Simulation summary

Task: estimate the DFT-PBEsol result for the NiAs-type SnCu(11-20) surface (space group P63/mmc) (6.2 Å film).
Answer: workfunction 4.42 eV

Q: What does PBEsol+SOC give for a (001) surface slab of RhGe (about 10 Å thick)?
A: The workfunction is 4.57 eV.

Task: estimate the DFT (LDA) result for a two-dimensional structure of orthorhombic MoSeTe (space group Pnma) (3 layers).
Answer: workfunction 4.76 eV

Q: What does DFT-PBEsol give for the orthorhombic Hf2Zr3C2N3(010) surface (space group Immm) (9.1 Å film)?
A: The workfunction is 2.70 eV.

Q: What does DFT-PBE give for the L10 FePd(110) surface (7.7 Å film)?
A: The workfunction is 4.54 eV.

Task: estimate the PW91 result for the cubic Fe(110) surface (space group Fm-3m) (6.0 Å film) (remark: doubtful).
Answer: workfunction 4.08 eV
When Fe (phase not stated) is measured, the work function is 4.5 eV (single crystal, (110) face, stepped surface).

Q: What does DFT-PBEsol give for the orthorhombic Ta3CN2(010) surface (space group Amm2) (9.2 Å film)?
A: The workfunction is 4.51 eV.

Q: What does DFT-PBEsol give for the hexagonal HfMoN2(11-20) surface (space group P-6m2) (7.3 Å film)?
A: The workfunction is 4.10 eV.

Q: What does DFT-PBE give for the orthorhombic TaV(100) surface (space group Cmmm) (4.8 Å film)?
A: The workfunction is 3.63 eV.

Q: What does DFT-PBEsol give for the orthorhombic Ni3Fe(100) surface (space group Pmmn) (4.0 Å film)?
A: The workfunction is 5.07 eV.

Task: estimate the DFT-PBE result for the orthorhombic TaNb2C3(001) surface (space group Immm) (9.5 Å film).
Answer: workfunction 3.77 eV

Task: estimate the DFT-PBE result for the (100) surface of KMnP (space group P4/nmm) (9.5 Å film) (remark: not the ground state).
Answer: workfunction 2.86 eV

Task: estimate the DFT-PBE result for the cubic Co(111) surface (space group Fm-3m) (8.0 Å film).
Answer: workfunction 3.82 eV
When Co (fcc, Fm-3m) is measured, the work function is 5 eV.

Task: estimate the DFT-PBE result for the hexagonal RbC8(10-10) surface (space group P6/mmm) (4.3 Å film).
Answer: workfunction 4.24 eV

Q: What does DFT (LDA) give for the (110) surface of TiNbRu2 (space group P4/mmm) (8.6 Å film)?
A: The workfunction is 4.73 eV.

Task: estimate the DFT-r2SCAN result for the monoclinic ordered NiP0.5As0.5(010) surface (space group C2/m) (7.0 Å film).
Answer: workfunction 4.95 eV

Task: estimate the DFT-PBEsol result for the trigonal RuAl2(10-10) surface (space group P-3m1) (4.9 Å film).
Answer: workfunction 4.46 eV

Q: What does DFT-PBEsol give for the orthorhombic CoFe(110) surface (space group Cmme) (9.1 Å film)?
A: The workfunction is 4.53 eV.

Q: What does DFT (LDA) give for the hexagonal Au2AgSn(11-20) surface (space group P-6m2) (8.3 Å film)?
A: The workfunction is 4.63 eV.

Q: What does DFT-PBEsol give for the rhombohedral TiNbRu4Al2(10-10) surface (space group R-3m) (3.7 Å film)?
A: The workfunction is 4.32 eV.

Q: What does DFT-PBE give for the orthorhombic PtNiGe2(010) surface (space group Pmc21) (6.0 Å film)?
A: The workfunction is 4.70 eV.

Task: estimate the MS2 result for the orthorhombic Al2Cu(110) surface (space group Pmmm) (8.7 Å film).
Answer: workfunction 4.28 eV

Task: estimate the DFT-r2SCAN result for a (10-10) surface slab of MoC (about 10 Å thick, with As for the outermost C).
Answer: workfunction 5.01 eV

Task: estimate the optB88-vdW result for a two-dimensional structure of monoclinic ordered PtSe1.75Te0.25 (space group Cm) (2 layers) (remark: doubtful).
Answer: workfunction 5.02 eV